crystal & case & functional & result \\
\hline
gaseous FeBr(CO) & name: bromo(carbonyl)iron & ωB97M-V//ωB97X-D3(BJ) & Fe(3d) character of the hole left by vertical ionisation 62 %; Br(4p) character of the hole left by vertical ionisation 22 %; C(2p) character of the hole left by vertical ionisation 8 %; O(2p) character of the hole left by vertical ionisation 6 %; r.m.s. radius of the orbital that loses an electron on vertical ionisation 1.7 Å \\
gaseous Al(CF3)2 & name: bis(trifluoromethyl)aluminium & ωB97X-D3(BJ) & vibrational zero-point energy 0.731 eV \\